DFT results

Task: estimate the TASK result for carbon substituted for silicon near the interface of SiO$_{2}$ with the (11$\bar{2}$0) face of 4H-SiC (d = 0.6 Å from interface 2 into a-SiO$_{2}$, first shell 1 C / 3 O) (remark: one site in one model; involves a charge that breaks a bond of the interface's own; the same calculation in HSE06 missed its lab check).
Answer: effective correlation energy U (negative for negative-U behavior), charge state 0 1.71 eV